Computed values

| compound | system | theory | remark | result |
|---|---|---|---|---|
| amorphous Al2O3 between Mo(110) electrodes with 6.2 more O per nm² | Mo atom (bonded to 2 O at 2.02 to 2.19 Å and 7 Mo at 2.55 to 3.16 Å; bonded to the added O; in the electrode's outer plane) at interstitial O (1.1 Å outside the electrode's outer plane) in a stack | LAK ΔSCF on r2SCAN geometries | atoms' shifts narrowly missed their lab check; one small model of the interface; the stack has a lower, rebuilt form | Mo 3d5/2 CEBE (zero at E_F, scale calibrated to one measured line) 228.38 eV; Mo 3d core-level shift relative to the mean binding energy inside the defect-free electrode 0.27 eV |
| bare (110)-oriented molybdenum surface | surface Mo atom (bonded to 10 Mo, and to N and Si of the adsorbate; 0.2 Å above the adsorbate-free surface's top heavy atom; one of 2 alike) beside intact adsorbed SiH2(NHtBu)2, 0.65 nm⁻² coverage | PBEsol ΔSCF on r2SCAN+rVV10 geometries | its lab check passed, but had no case like this; at best metastable, as a reacted form is lower | BE(Mo 3d5/2) relative to the Fermi edge with single-line experimental calibration 227.82 eV; Mo 3d5/2 core-level shift with respect to the substrate line -0.08 eV |
| adsorbate-free cubic-phase TaN(100) with structural distortion | Mo atom (bonded to O and 4 Cl, and to N and Ta of the surface) of intact adsorbed MoOCl4, 0.65 nm⁻² coverage | RPBE ΔSCF on r2SCAN+rVV10 geometries | its lab check passed, but had no case like this; the thin slab distorts; the surface is metastable, as it has a lower form; partly dissociated, with a bond stretched by over 18%; the slab is probably too thin, so it may be 0.4 eV off; its calibration, in a metal, may not carry over; at best metastable, as a reacted form is lower; less sure for a transition metal in a compound | BE(Mo 3d5/2) relative to the Fermi edge with single-line experimental calibration 228.36 eV |